Crystal	Case	Functional	Remark	net Bader charge of the adsorbate [e]	Adsorbate-induced work function change [eV]	Highest-frequency harmonic mode of the adsorbate [1/cm]
adsorbed OH on Ir(111) with preadsorbed CN at 6.8 per nm²	1.03 nm² cell	rev-vdW-DF2	the layer rearranges into a higher form than its reference, and a lower one may exist; the search may have missed a lower arrangement of the layer	-0.29	0.29	3353